According to PBE+D3, beta-Si₃N₄(0001) (5.8 Å film) has a conduction band minimum below the vacuum level of 3.82 eV. Experiment gives Si3N4 (amorphous) an electron affinity of 2.1 eV.